Calculated properties

When orthorhombic WV2C [Cmcm] is calculated with DFT (PBEsol), the formation energy per atom is -0.28 eV/atom.
When LaRhTl4Si2 [P4/mmm] is calculated with vdW-DF3-opt1, the formation energy per atom is -0.05 eV/atom.
When orthorhombic BaAuSn [Pnma] is calculated with r2SCAN meta-GGA (remark: doubtful: it includes the strain energy of another functional's geometry), the formation energy per atom is -0.73 eV/atom.
We ran RPA@r2SCAN on tetragonal Hf2WPt [P4/mmm] and found that its formation energy per atom is -0.53 eV/atom.